Computed values

Al6P5As [Pmm2]; DFT-LDA; direction-averaged hole mass mh (harmonic mean): 0.422 m₀